Computed values

| Compound | Space group | System | Theory | Remark | Result |
|---|---|---|---|---|---|
| Si1 V3 | C2, No. 5 | Ga atom occupying a Si lattice site (Ga_Si), 1 out of 8 | r2SCAN meta-GGA | - | DOS near EF (about ±0.4 eV) 0.865 states/eV per atom |
| Au1 Pt3 | P4/mmm, No. 123 | In atom occupying an Au lattice site (InAu), 25% In-doped | DFT-LDA | doubtful | DOS near EF (about ±0.4 eV) 1.126 states/eV per atom |
| Co4 Ni5 Pt1 | Amm2, No. 38 | - | PET-OMat-S (machine-learned potential) | - | Hill-averaged shear modulus GH 94.62 GPa; VRH-averaged elastic modulus E 243.9 GPa; maximum phonon frequency at Γ (simulation cell) 265.9 cm^-1; ΔH_mix relative to Co2Pt3 (I4/mmm) and Co2Ni3 (I4/mmm) -5.305 meV atom⁻¹; Poisson's ratio from the Hill-averaged bulk and shear moduli 0.289; longitudinal acoustic velocity (polycrystalline average) 5.487 km/s |
| As1 Cd1 Ge1 P1 | C2, No. 5 | Al atom occupying a Ge lattice site (AlGe), 1 out of 10 | DFT (PBEsol) | doubtful | ΔE_sub -0.4 eV |
| C2 W1 Y1 | Pnma, No. 62 | - | WC | - | DOS near EF (about ±0.4 eV) 0.328 states/eV per atom |
| Pd3 S2 | R32, No. 155 | - | optB88-vdW | - | DOS near EF (about ±0.2 eV) 0.368 states/eV per atom |
| Cl2 I1 Li2 Tl1 | I-42m, No. 121 | - | DFT-LDA | - | cell volume per atom 24 Å3/atom |
| Co1 Ti2 | - | (001)-oriented film, ≈10-Å-thick layer, film plane {100} in the underlying cubic frame | HSE12s | doubtful | WF 3.9 eV |
| Ba1 Cd3 Pb2 Sr2 Te8 | C2/m, No. 12 | - | DFT-LDA | doubtful: it includes the strain energy of another functional's geometry | ΔH_mix relative to SrBa2PbTe4 (P2/m) and SrCd2PbTe4 (P2/m) 51.75 meV atom⁻¹ |
| Au3Cu4 | Fmmm | - | r2SCAN meta-GGA | - | lattice parameter along the a axis 4.294 Å; b 4.292 Å; c 21.42 Å; density 14.22 g/cm3; average nearest-neighbour interatomic distance 2.556 Å; mean nearest-neighbour (NN) distance of copper for a coordination number of 10 2.640 Å |
| Ga1 O6 Sc3 | Cmc2_1, No. 36 | neutral Ga vacancy (VGa), 40-atom supercell | DFT (PBEsol) | - | total spin moment ms of the cell 3 μ_B; maximum spin magnetic moment on a single atom 0.603 μ_B |
| Ge1 Pt1 Sc1 | Pnma, No. 62 | Pd atom occupying a Pt lattice site (PdPt), 1 out of 8 | HSE06 hybrid DFT | - | DOS near EF (about ±0.4 eV) 0.303 states/eV per atom |
| Cr1 Mg1 S4 Sc1 | Imma, No. 74 | - | HSE06 hybrid DFT | - | calculated width of the largest electronic gap close to EF 2.289 eV; calculated E_LUMO − E_HOMO 2.289 eV; maximum spin magnetic moment on a single atom 2.986 μ_B |
| Nb1 O1 | Pm-3m, No. 221 | P atom occupying an O lattice site (PO), 16.7% P-doped | OFR2 | - | DOS near EF (about ±0.4 eV) 0.376 states/eV per atom |
| CuSnSb | F-43m | (110) surface, 9.1 Å film | r2SCAN meta-GGA | - | calculated E_gap 0.0 eV |
| ordered Sn0.125Si0.875C | Pmm2, No. 25 | - | GFN1-xTB (tight binding) | - | bulk modulus B 198 GPa |